BaSrAl4 (F-43m); r2SCAN; interband ε2 (0.5 eV): 63; interband ε2 (0.75 eV): 55; interband ε2 (1 eV): 30; interband ε2 (1.25 eV): 28; interband ε2 (1.5 eV): 28; interband ε2 (2 eV): 17